[mBJ] In5GaSb3As3 [Cm]: calculated E_g = 0.00 eV
[r²SCAN] Ti5CrMn6 [Immm], -1.5% uniaxial strain parallel to [010]: calculated E_g = 0.00 eV
[LDA] C2H4N2Se2 [P21/c]: calculated E_g = 1.65 eV
[r²SCAN] NbWMn4 [P-3m1], (0001) plane strained biaxially by +3%: calculated E_g = 0.00 eV
[M06-SX] Ba4BiTe2I [I4/mmm]: calculated E_g = 1.09 eV
[HSEsol] TiRhP [Pnma], on the lattice of ZrRhP: calculated E_g = 0.00 eV
[HSE06+D3(BJ)] InSiTe3 [P-31m]: calculated E_g = 0.96 eV
[HSE03] Ag3Te6BrCl2 [P1], pressurized to 1.5 GPa: calculated E_g = 0.00 eV